Computed values

Sr2YReO6 (space group P21/c); r2SCAN; field gradient Vzz (Re) -20.0 ×10²¹ V/m²; field gradient's asymmetry (Re) 0.05; quadrupole coupling size (Re) 936 MHz; highest NQR line (Re) 281 MHz
Zr-Ga compound Zr5Ga (space group P-62m); r2SCAN; resistivity times mean free path along worst axis 23.6 ×10⁻¹⁶ Ω m²
Ce-Ni-In compound CeNiIn4 (space group Cmcm); r2SCAN; states at the Fermi level 0.40 per eV per atom
Cs3KAu2H6 (space group P-3m1); r2SCAN+rVV10; electron effective mass 1.60 electron masses
cesium indium chromium fluoride Cs2InCrF6 (space group Fm-3m); r2SCAN+U; calculated least direct gap 3.57 eV
strontium yttrium plutonium nitride Sr3Y2PuN6 (space group C2/m); r2SCAN; magnetisation 0.12 T
Sr-Ag-Sn compound Sr2AgSn6 (space group Amm2); r2SCAN; permittivity at 633 nm (ε1) -4.1; permittivity at 633 nm (ε2) 18
V-Co-Ir compound V4CoIr5 (space group P4/mmm); r2SCAN; magnetisation 0.22 T; spin polarisation at Fermi level -1 %
Sc-Zn-Ga compound Sc6ZnGa3 (space group P2_1/m); r2SCAN; mean Bader charge (Sc) 1.27 e; mean Bader charge (Zn) -2.00 e; mean Bader charge (Ga) -1.86 e
manganese ruthenium oxide MnRuO4 (space group I4_1md); HSE06; sizes of the largest moments within atomic spheres (Mn) 2.76 μB; sizes of the largest moments within atomic spheres (Ru) 1.12 μB
Ni16Mn6Si7 G-phase; r2SCAN; mean Bader charge (Mn) 0.82 e; mean Bader charge (Ni) -0.48 e; mean Bader charge (Si) 0.40 e
Hf3CN2 (space group P-3m1); r2SCAN; field gradient Vzz (C) 0.39 ×10²¹ V/m²; field gradient's asymmetry (C) 0.00; field gradient Vzz (N) -0.31 ×10²¹ V/m²; field gradient's asymmetry (N) 0.00; quadrupole coupling size (N) 0.154 MHz; highest NQR line (N) 0.115 MHz
indium chromium vanadium oxide In2CrVO6 (space group R3); HSE06; calculated least direct gap 2.78 eV
Li-Mg-Pd-Al compound LiMgPd2Al2 (space group P-3m1); r2SCAN; unscreened plasma energy of free electrons 5.99 eV; least unscreened plasma energy over polarisations 5.79 eV; lowest plasmon 2.46 eV; width of clear window above plasmon 0.00 eV; plasmonic quality −ε1/ε2 at 633 nm 1.4; sunlight absorbed by an opaque piece 34 %
calcium cobalt carbide Ca3CoC4 (space group C2/m); r2SCAN (remark: metallic, and in good metals electrons carry most of the heat); bulk over shear modulus 2.04; longitudinal sound speed 6.22 km/s; transverse sound speed 3.38 km/s; mean sound speed 3.77 km/s; Debye temperature 452 K; minimum lattice thermal conductivity 1.2 W/(m K)
Sc-Mg-Ag compound ScMg14Ag (space group P4/mmm); r2SCAN; calculated band gap 0.00 eV
ZnV2O6 (space group P-1); r2SCAN; elastic constant (C24) 3.1 GPa; elastic constant (C25) -0.9 GPa; elastic constant (C26) -20.5 GPa; elastic constant (C34) 3.1 GPa; elastic constant (C35) -13.1 GPa; elastic constant (C36) -26.8 GPa
Ba-Rh-Pt-Sn compound BaRhPtSn2 (space group P4/nmm); r2SCAN; mean Bader charge (Ba) 1.30 e; mean Bader charge (Rh) -0.75 e; mean Bader charge (Pt) -1.36 e; mean Bader charge (Sn) 0.41 e
MgTiSnP3O12 (space group R3c); HSE06; sizes of the largest moments within atomic spheres (Ti) 0.71 μB
thallium neptunium telluride Tl3NpTe4 (space group Cmmm); HSE06; calculated band gap 0.00 eV
lanthanum palladium oxide La6Pd2O (space group P2_1/c); r2SCAN; field gradient Vzz (O) -0.66 ×10²¹ V/m²; field gradient's asymmetry (O) 0.45; quadrupole coupling size (O) 0.408 MHz; highest NQR line (O) 0.118 MHz
strontium aluminum tin sulfide Sr2AlSnS5 (space group Cmc2_1); HSE06; calculated band gap 0.00 eV
Ca-Au-Al compound CaAu4Al2 (space group I4/mmm); r2SCAN; mean Bader charge (Ca) 1.44 e; mean Bader charge (Au) -1.12 e; mean Bader charge (Al) 1.52 e
copper gold fluoride CuAuF6 (space group R-3); r2SCAN; shear modulus 23.9 GPa; Young's modulus 54.6 GPa; Poisson ratio 0.14; density 5.96 g/cm³; hydrostatic bulk modulus 20.3 GPa; universal anisotropy index 4.9
NaTlSrF6 (space group P-31c); HSE06; calculated least direct gap 5.77 eV; calculated band gap with spin-orbit coupling 5.74 eV; calculated least direct gap with spin-orbit coupling 5.74 eV
Ba2BiSb (space group Amm2); r2SCAN+rVV10; sunlight absorbed by an opaque piece 65 %; daylight through a 10 nm film 34 %; width of hyperbolic range 0.20 eV; mean interband ε2 from 800 to 2500 nm 3.5
Sc4GaC2S (space group P-6m2); r2SCAN; field gradient Vzz (S) 2.64 ×10²¹ V/m²; field gradient's asymmetry (S) 0.00; quadrupole coupling size (S) 4.42 MHz; highest NQR line (S) 2.21 MHz
sodium gold fluoride Na2AuF8 (space group C2/m); r2SCAN; nearest neighbours (Au–F) 1.90 Å; nearest neighbours (F–F) 2.00 Å; nearest neighbours (Na–F) 2.25 Å
barium titanium oxide BaTi6O11 (space group Cmc2_1); r2SCAN+U shifted to the HSE06 gap; calculated onset above band gap 0.08 eV; onset of direct absorption at 10 per μm 1.69 eV; direct absorption at 589 nm 35 per μm; efficiency of an ideal solar cell 0.5 μm thick by direct absorption 30.8 %
lithium thallium cadmium oxide LiTlCdO3 (space group P2_1/m); r2SCAN; energy above hull 48 meV/atom; cohesive energy 3.43 eV/atom; density 8.30 g/cm³; formation energy with spin-orbit coupling -1.207 eV/atom
Hf-Ni-Cu-In compound Hf2NiCu3In2 (space group P3m1); r2SCAN; mean interband ε2 from 800 to 2500 nm 27
Li-Ag-Zn compound Li6Ag5Zn (space group C2/m); r2SCAN; interband ε2 (0.5 eV) 67; interband ε2 (0.75 eV) 41; interband ε2 (1 eV) 33; interband ε2 (1.25 eV) 17; interband ε2 (1.5 eV) 12; interband ε2 (2 eV) 5.9